Ca$_2$PtAuP$_2$ in Amm2 by r2SCAN-L -> volume 20.5 Å³ per atom